Sc2SSe2 in Immm, +3% biaxial strain in the (001) plane, other dimensions held; DFT-LDA; theoretical VBM–CBM gap: 0.58 eV
ordered Zr₀.₅Hf₁.₅AlC in P3m1, no. 156; HISS; theoretical VBM–CBM gap: 0.00 eV